Simulation summary

- YTa₂C₃ (P3̄m1, trigonal): DFT-r2SCAN C p partial density of states at the Fermi level 0.081 per eV per atom of any kind